Crystal; System; Functional; Remark; Result
Si(100)-(2×1), with one OH and one H on each dimer, and every OH on the same side of the row; "reaction Si-H* + RuCp2 → Si-Ru(C5H5)* + CpH (with further changes of bonds; RuCp2 = bis(cyclopentadienyl)ruthenium), 1.18 nm² cell"; r2SCAN+rVV10; "not checked against measurements; other bonds change too"; reaction energy to the fully separated products, referenced to the separated reactants 0.58 eV
bare Ru(0001); "reaction [C6H6N]* + HfCp2Me2 → Me* + [C6H6N]Hf(C5H5)2Me* (HfCp2Me2 = bis(cyclopentadienyl)dimethylhafnium) at a full inhibitor layer of aniline (bound by aniline → C6H6N* + ½ H2; 1.9 per nm²), less one molecule per cell,, 1.57 nm² cell"; rev-vdW-DF2//r2SCAN+rVV10; not checked against measurements; reaction energy from the separated reactants to the adsorbed products -1.55 eV
bare amorphous HfO2 substrate; "reaction Hf(NMe2)4 → Hf(NMe2)3* + NMe2* (Hf(NMe2)4 = tetrakis(dimethylamido)hafnium) at a full inhibitor layer of butanethiol (bound by BuSH → C4H9S* + H*; 0.8 per nm²), 1.19 nm² cell"; rev-vdW-DF2//r2SCAN+rVV10; "not checked against measurements; one patch of a glass that a learned potential made"; reaction energy from the separated reactants to the adsorbed products -1.88 eV
TiN(100) (clean surface); "reaction C2H5S* → C2H4 + SH* at a full inhibitor layer of diethyl disulfide (bound by Et2S2 → 2 C2H5S*; 2.8 per nm²), 1.78 nm² cell"; RPBE//r2SCAN+rVV10; r2SCAN+rVV10 missed its lab check on layers' densities and losses; "reaction energy before product desorption 0.76 eV; reaction energy ΔE, products fully separated 0.58 eV; desorption energy of the gaseous by-product -0.18 eV"
Cu (111), bare; "reaction Al(iBu)3 → AlC8H18* + C4H8* + H* (in which further bonds part too; Al(iBu)3 = triisobutylaluminium), 1.48 nm² cell"; r2SCAN+rVV10; "not checked against measurements; other bonds change too"; energy of the adsorbed products relative to the separated reactants, with surface annealing -2.01 eV
bare TaN(100) (cubic, distorted); "reaction HfCp2Cl2 → C10H9Cl2Hf* + H* (by C-H scission, with the H going to the surface's N; HfCp2Cl2 = dichlorobis(cyclopentadienyl)hafnium), 1.54 nm² cell"; rev-vdW-DF2//r2SCAN+rVV10; "not checked against measurements; a structure isn't fully relaxed; its electronic state is in doubt; the ideal slab's distortion is peculiar to this cell"; energy of the adsorbed products relative to the separated reactants, with surface annealing -1.92 eV
W (110), bare; "reaction Mo(cht)(CO)3 → Mo(cht)(CO)2* + CO* (Mo(cht)(CO)3 = tricarbonyl(cycloheptatriene)molybdenum) at a full inhibitor layer of butylphosphonic acid (bound by BuPO3H2 → PC4H10O3* + ½ H2; 5.4 per nm²), less one molecule per cell,, 1.48 nm² cell"; rev-vdW-DF2//r2SCAN+rVV10; "not checked against measurements; a spectator ligand has slipped on or left its metal; the reference layer relaxed to a lower form"; reaction energy from the separated reactants to the adsorbed products 0.30 eV
hydroxylated wurtzite ZnO(0001), with 5.6 bridging OH per nm²; "reaction Ru(tmm)(CO)3 → RuC7H6O3* (in which the surface's O-H bond parts; Ru(tmm)(CO)3 = tricarbonyl(trimethylenemethane)ruthenium) at a full inhibitor layer of (dimethylamino)trimethylsilane (bound by SiMe3(NMe2) + H* → SiC3H9* + C2H7N; 2.8 per nm²), less one molecule per cell,, 1.44 nm² cell"; rev-vdW-DF2//r2SCAN+rVV10; "not checked against measurements; other bonds change too; the polar slab has an unscreened field"; reaction energy from the separated reactants to the adsorbed products -0.90 eV
a-Si3N4 with 4.3 NH2/nm² and 4.3 NH/nm²; reaction N-H* + Ni(dmap)2 → N-Ni(dmap)* + Hdmap (Ni(dmap)2 = bis(1-dimethylamino-2-propoxo)nickel), 2.33 nm² cell; ωB97M-V//r2SCAN+rVV10; "not checked against measurements; a structure isn't fully relaxed; its edge-sharing tetrahedra may be unusually reactive; one patch of a glass that a learned potential made; the slab has a lower form"; reaction energy from the separated reactants to the adsorbed products -0.30 eV
Co native oxide surface model: wurtzite CoO(0001), 5.7 OH/nm², all bridging; "reaction Ru(tmm)(CO)3 → C7H5O3Ru* + H* (by C-H scission, and then H2O leaves to the gas; Ru(tmm)(CO)3 = tricarbonyl(trimethylenemethane)ruthenium) at a full inhibitor layer of aniline (bound by aniline + OH* → C6H6N* + H2O; 3.6 per nm²), 1.40 nm² cell"; optB88-vdW//r2SCAN+rVV10; "not checked against measurements; other bonds change too; this method nearly closes the oxide's gap"; reaction energy from the separated reactants to the adsorbed products 0.59 eV
SiO2(101) (α-cristobalite, 4.9 surface Cl/nm²); reaction Cl* + HfCp(NMe2)3 → NMe2* + Hf(C5H5)Cl(NMe2)2 (HfCp(NMe2)3 = (cyclopentadienyl)tris(dimethylamido)hafnium), 1.63 nm² cell; HSE06-D3(BJ)//r2SCAN+rVV10; not checked against measurements; "reaction energy from the separated reactants to the adsorbed products -1.62 eV; reaction energy to the fully separated products, referenced to the separated reactants -1.10 eV; desorption energy of the gaseous by-product 0.52 eV"
hydroxylated h-La2O3(0001) with 10.0 OH nm⁻²; reaction O-H* + MoO2Cl2 → O-MoOCl2(OH)*, 1.20 nm² cell; r2SCAN+rVV10; "not checked against measurements; other bonds change too; the slab has a lower form; the surface has many forms, and lower ones may exist"; reaction energy from the separated reactants to the adsorbed products -2.38 eV
amorphous Ta2O5 surface of 4.7 OH/nm² carrying the O-MoOF3* product of the MoOF4 step O-H* + MoOF4 → O-MoOF3* + HF; reaction MoOF3* + H2 → MoHOF2* + HF, 1.27 nm² cell; r2SCAN+rVV10; "not checked against measurements; one patch of a glass that a learned potential made; the precursor's own reaction is doubtful; the slab has a lower form"; "reaction energy from the separated reactants to the adsorbed products 1.12 eV; reaction energy to the fully separated products, referenced to the separated reactants 1.56 eV; desorption energy of the gaseous by-product 0.44 eV"
native oxide of molybdenum, modeled as amorphous MoO3 with 4.1 OH per nm²; "reaction [C2H5O]* + HfCl4 → Cl* + [C2H5O]HfCl3 at a full inhibitor layer of ethanol (bound by EtOH + OH* → C2H5O* + H2O; 3.4 per nm²), less one molecule per cell,, 1.46 nm² cell"; r2SCAN+rVV10; "not checked against measurements; one patch of a glass that a learned potential made; other bonds change too"; reaction energy to the fully separated products, referenced to the separated reactants 0.16 eV
(2×1) oxygen-covered Mo(110) surface (½ ML in threefold sites); "reaction [C4H9S]* + MoCl5 → Cl* + [C4H9S]MoCl4* at a full inhibitor layer of butanethiol (bound by BuSH → C4H9S* + ½ H2; 5.0 per nm²), less one molecule per cell,, 1.82 nm² cell"; rev-vdW-DF2//r2SCAN+rVV10; "not checked against measurements; the reference layer relaxed to a lower form"; "reaction energy from the separated reactants to the adsorbed products -1.17 eV; reaction energy to the fully separated products, referenced to the separated reactants 0.31 eV"
model native oxide of W: a-WO3, 4.1 OH nm⁻²; "reaction O-H* + MoCl5 → O-MoCl4* + HCl at a full inhibitor layer of acetic acid (bound by AcOH + OH* → C2H3O2* + H2O; 3.4 per nm²), 1.46 nm² cell"; optB88-vdW//r2SCAN+rVV10; "not checked against measurements; a product has no bond to the surface, and might desorb; a surface atom is drawn up, over an unknown barrier; may be too low, as electrons probably enter the slab's coarsely sampled conduction band; one patch of a glass that a learned potential made"; "reaction energy from the separated reactants to the adsorbed products -1.01 eV; reaction energy to the fully separated products, referenced to the separated reactants -0.61 eV"